DFT results

Calculations on one Ar atom on free-standing monolayer h-BN with a triangular nine-atom hole (six B and three N) whose 9 rim atoms each carry one H with transition-state theory on rev-vdW-DF2 on r2SCAN+rVV10 geometries (remark: not checked against measurements; rough, by a factor of ten or more; no tunnelling) yield a log10 of the number of permeation-barrier crossings per pore per second from feed gas at 1 bar and 25 °C of 5.0 and a log10 of the number of permeation-barrier crossings per pore per second from feed gas at 1 bar and 400 °C of 5.9.
With transition-state theory on rev-vdW-DF2 on r2SCAN+rVV10 geometries, we obtain for one Cl2 molecule on free-standing graphene with a six-atom hole (one ring) whose 6 rim atoms are replaced by N (remark: not checked against measurements; rough, by a factor of ten or more; no tunnelling) a log10 of the number of permeation-barrier crossings per pore per second from feed gas at 1 bar and 25 °C of -10.3 and a log10 of the number of permeation-barrier crossings per pore per second from feed gas at 1 bar and 400 °C of -1.9.
With transition-state theory on HSE06-D3(BJ) on r2SCAN+rVV10 geometries, we obtain for one Ne atom on free-standing monolayer h-BN with a divacancy (remark: not checked against measurements; bonds of the sheet break open; rough, by a factor of ten or more; no tunnelling) a log10 of the number of permeation-barrier crossings per pore per second from feed gas at 1 bar and 25 °C of -43.2 and a log10 of the number of permeation-barrier crossings per pore per second from feed gas at 1 bar and 400 °C of -15.6.
Calculations on a single HF molecule on a free-standing nanoporous h-BN monolayer (one N and its three nearest neighbours removed, 6 pore-edge atoms substituted by O) with transition-state theory on r2SCAN+rVV10 (remark: not checked against measurements; rough, by a factor of ten or more; no tunnelling) yield a log10 of the number of permeation-barrier crossings per pore per second from feed gas at 1 bar and 25 °C of 3.6, a common logarithm of the kinetic prefactor in s⁻¹ for transmission through one opening from gas at 1 bar and 25 °C of 4.4, a log10 of the number of permeation-barrier crossings per pore per second from feed gas at 1 bar and 400 °C of 4.6 and a common logarithm of the kinetic prefactor in s⁻¹ for transmission through one opening from gas at 1 bar and 400 °C of 5.0.
With transition-state theory on HSE06-D3(BJ) on r2SCAN+rVV10 geometries, we obtain for one Ne atom on free-standing graphene with a six-atom hole (one ring) (remark: not checked against measurements; rough, by a factor of ten or more; no tunnelling) a log10 of the number of permeation-barrier crossings per pore per second from feed gas at 1 bar and 25 °C of 5.0 and a log10 of the number of permeation-barrier crossings per pore per second from feed gas at 1 bar and 400 °C of 6.2.
With transition-state theory on RPBE-D3(0) on r2SCAN+rVV10 geometries, we obtain for atomic Br (one atom) on free-standing graphene with a single-ring hexavacancy lined by 6 O atoms in place of its rim carbons (remark: not checked against measurements; the atom probably desorbs more easily than it passes; rough, by a factor of ten or more; no tunnelling) a log10 k (k in s⁻¹) for crossing the sheet's penetration barrier at 25 °C, starting from the landing site of -15.1 and a log10 k (k in s⁻¹) for crossing the sheet's penetration barrier at 400 °C, starting from the landing site of -0.2.
With transition-state theory on rev-vdW-DF2 on r2SCAN+rVV10 geometries, we obtain for one S atom on free-standing graphene with a six-atom hole (one ring) whose 6 rim atoms are replaced by O (remark: not checked against measurements; assumes that the spin changes freely; rough, by a factor of ten or more; no tunnelling) a log10 k (k in s⁻¹) for crossing the sheet's penetration barrier at 25 °C, starting from the landing site of -19.7 and a log10 k (k in s⁻¹) for crossing the sheet's penetration barrier at 400 °C, starting from the landing site of -1.3.
With transition-state theory on HSE06-D3(BJ) on r2SCAN+rVV10 geometries, we obtain for one Ne atom on free-standing monolayer 1H-WS2 with two S vacancies, one in each face and as close as they can be (remark: not checked against measurements; bonds of the sheet break open; new bonds form within the sheet; rough, by a factor of ten or more; no tunnelling) a log10 of the number of permeation-barrier crossings per pore per second from feed gas at 1 bar and 25 °C of -105.6 and a log10 of the number of permeation-barrier crossings per pore per second from feed gas at 1 bar and 400 °C of -43.2.
With transition-state theory on rev-vdW-DF2 on r2SCAN+rVV10 geometries, we obtain for one He atom on free-standing monolayer h-BN with a ten-atom hole (two fused rings) whose 8 rim atoms each carry one H (the relaxed defect's two sides differ, and one is called the upper) (remark: not checked against measurements; rough, by a factor of ten or more; no tunnelling) a log10 of the number of permeation-barrier crossings per pore per second from feed gas at 1 bar and 25 °C of 7.0 and a log10 of the number of permeation-barrier crossings per pore per second from feed gas at 1 bar and 400 °C of 7.5.
With transition-state theory on r2SCAN+rVV10, we obtain for Kr/graphene (one Kr atom, pristine free-standing sheet) (remark: not checked against measurements; bonds of the sheet break open; rough, by a factor of ten or more; no tunnelling) a log10 of the number of permeation-barrier crossings per pore per second from feed gas at 1 bar and 25 °C of -323.7, a common logarithm of the kinetic prefactor in s⁻¹ for transmission through one opening from gas at 1 bar and 25 °C of 5.1, a log10 of the number of permeation-barrier crossings per pore per second from feed gas at 1 bar and 400 °C of -140.3 and a common logarithm of the kinetic prefactor in s⁻¹ for transmission through one opening from gas at 1 bar and 400 °C of 5.3.
With transition-state theory on rev-vdW-DF2 on r2SCAN+rVV10 geometries, we obtain for one Kr atom on free-standing monolayer h-BN with a ten-atom hole (two fused rings) whose 8 rim atoms each carry one H (the relaxed defect's two sides differ, and one is called the upper) (remark: not checked against measurements; rough, by a factor of ten or more; no tunnelling) a log10 of the number of permeation-barrier crossings per pore per second from feed gas at 1 bar and 25 °C of 1.3 and a log10 of the number of permeation-barrier crossings per pore per second from feed gas at 1 bar and 400 °C of 4.1.
With transition-state theory on RPBE-D3(0) on r2SCAN+rVV10 geometries, we obtain for one He atom + pristine 1L-MoS2 (1H phase, no substrate) (remark: not checked against measurements; rough, by a factor of ten or more; no tunnelling) a log10 of the number of permeation-barrier crossings per pore per second from feed gas at 1 bar and 25 °C of -87.6 and a log10 of the number of permeation-barrier crossings per pore per second from feed gas at 1 bar and 400 °C of -35.1.
With transition-state theory on RPBE-D3(0) on r2SCAN+rVV10 geometries, we obtain for one Ar atom on free-standing graphene with a six-atom hole (one ring) whose 6 rim atoms are replaced by O (remark: not checked against measurements; rough, by a factor of ten or more; no tunnelling) a log10 of the number of permeation-barrier crossings per pore per second from feed gas at 1 bar and 25 °C of -3.9 and a log10 of the number of permeation-barrier crossings per pore per second from feed gas at 1 bar and 400 °C of 1.8.
With transition-state theory on RPBE-D3(0) on r2SCAN+rVV10 geometries, we obtain for one Ne atom on free-standing pristine monolayer 1T-HfS2 (remark: not checked against measurements; bonds of the sheet break open; may not be converged; rough, by a factor of ten or more; no tunnelling) a log10 of the number of permeation-barrier crossings per pore per second from feed gas at 1 bar and 25 °C of -66.1 and a log10 of the number of permeation-barrier crossings per pore per second from feed gas at 1 bar and 400 °C of -25.8.
With transition-state theory on r2SCAN+rVV10, we obtain for a single NH3 molecule on pristine unsupported hexagonal BL SiO2 (remark: not checked against measurements; rough, by a factor of ten or more; no tunnelling) a log10 of the number of permeation-barrier crossings per pore per second from feed gas at 1 bar and 25 °C of -9.7, a common logarithm of the kinetic prefactor in s⁻¹ for transmission through one opening from gas at 1 bar and 25 °C of 3.5, a log10 of the number of permeation-barrier crossings per pore per second from feed gas at 1 bar and 400 °C of -1.3 and a common logarithm of the kinetic prefactor in s⁻¹ for transmission through one opening from gas at 1 bar and 400 °C of 4.5.
Calculations on one Br atom on a free-standing trigonal prismatic (1H) WS2 monolayer with one top-plane S atom removed with transition-state theory on r2SCAN+rVV10 (remark: not checked against measurements; bonds of the sheet break open; the atom probably desorbs more easily than it passes; rough, by a factor of ten or more; no tunnelling) yield a log10 of the rate of crossing the barrier through the sheet in s⁻¹ (from where it lands from above, 25 °C) of -134.4, a log10 of the prefactor for crossing the barrier through the sheet in s⁻¹ (from where it lands from above, 25 °C) of 12.2, a log10 of the rate of crossing the barrier through the sheet in s⁻¹ (from where it lands from above, 400 °C) of -52.7 and a log10 of the prefactor for crossing the barrier through the sheet in s⁻¹ (from where it lands from above, 400 °C) of 12.2.
With transition-state theory on rev-vdW-DF2 on r2SCAN+rVV10 geometries, we obtain for a free-standing h-BN monolayer with one N vacancy and one S atom on its surface (the relaxed defect's two sides differ, and one is called the upper) (remark: not checked against measurements; only between two bound sites, not for getting free; leaving the opening costs more; rough, by a factor of ten or more; no tunnelling) a log10 of the rate of crossing the barrier through the sheet in s⁻¹ (from where it lands from above, 25 °C) of -21.1 and a log10 of the rate of crossing the barrier through the sheet in s⁻¹ (from where it lands from above, 400 °C) of -2.3.
With transition-state theory on RPBE-D3(0) on r2SCAN+rVV10 geometries, we obtain for one He atom on free-standing graphene with a divacancy whose 4 rim atoms are replaced by N (remark: not checked against measurements; rough, by a factor of ten or more; no tunnelling) a log10 of the number of permeation-barrier crossings per pore per second from feed gas at 1 bar and 25 °C of -22.7 and a log10 of the number of permeation-barrier crossings per pore per second from feed gas at 1 bar and 400 °C of -6.4.
With transition-state theory on RPBE-D3(0) on r2SCAN+rVV10 geometries, we obtain for one Xe atom on free-standing monolayer h-BN with a ten-atom hole (two fused rings) whose 8 rim atoms each carry one H (the relaxed defect's two sides differ, and one is called the upper) (remark: not checked against measurements; rough, by a factor of ten or more; no tunnelling) a log10 of the number of permeation-barrier crossings per pore per second from feed gas at 1 bar and 25 °C of 1.4 and a log10 of the number of permeation-barrier crossings per pore per second from feed gas at 1 bar and 400 °C of 4.1.
Calculations on one Ne atom on a free-standing trigonal prismatic (1H) MoS2 monolayer with one top-plane S atom removed with transition-state theory on rev-vdW-DF2 on r2SCAN+rVV10 geometries (remark: not checked against measurements; rough, by a factor of ten or more; no tunnelling) yield a log10 of the number of permeation-barrier crossings per pore per second from feed gas at 1 bar and 25 °C of -132.3 and a log10 of the number of permeation-barrier crossings per pore per second from feed gas at 1 bar and 400 °C of -55.3.
With transition-state theory on HSE06-D3(BJ) on r2SCAN+rVV10 geometries, we obtain for one F atom on free-standing monolayer h-BN with a four-atom hole (one N and its three neighbours) whose 6 rim atoms are replaced by O (remark: not checked against measurements; rough, by a factor of ten or more; no tunnelling) a log10 k (k in s⁻¹) for crossing the sheet's penetration barrier at 25 °C, starting from the landing site of -11.4 and a log10 k (k in s⁻¹) for crossing the sheet's penetration barrier at 400 °C, starting from the landing site of 2.5.
With transition-state theory on rev-vdW-DF2 on r2SCAN+rVV10 geometries, we obtain for one C atom on a free-standing trigonal prismatic (1H) WS2 monolayer with one top-plane S atom removed (remark: not checked against measurements; bonds of the sheet break open; only between two bound sites, not for getting free; rough, by a factor of ten or more; no tunnelling) a log10 of the rate of crossing the barrier through the sheet in s⁻¹ (from where it lands from above, 25 °C) of -72.1 and a log10 of the rate of crossing the barrier through the sheet in s⁻¹ (from where it lands from above, 400 °C) of -24.6.
With transition-state theory on r2SCAN+rVV10, we obtain for a free-standing h-BN monolayer with one B vacancy and one Br atom on its surface (remark: not checked against measurements; the atom probably desorbs more easily than it passes; rough, by a factor of ten or more; no tunnelling) a log10 k (k in s⁻¹) for crossing the sheet's penetration barrier at 25 °C, starting from the landing site of -32.2, a log10 of the prefactor for crossing the barrier through the sheet in s⁻¹ (from where it lands, 25 °C) of 11.9, a log10 k (k in s⁻¹) for crossing the sheet's penetration barrier at 400 °C, starting from the landing site of -7.6 and a log10 of the prefactor for crossing the barrier through the sheet in s⁻¹ (from where it lands, 400 °C) of 11.9.
With transition-state theory on optB86b-vdW on rev-vdW-DF2 geometries, we obtain for one Ne atom + pristine 1L-TaS2 (1H phase, no substrate) (remark: not checked against measurements; rough, by a factor of ten or more; no tunnelling) a log10 of the number of permeation-barrier crossings per pore per second from feed gas at 1 bar and 25 °C of -85.9 and a log10 of the number of permeation-barrier crossings per pore per second from feed gas at 1 bar and 400 °C of -34.7.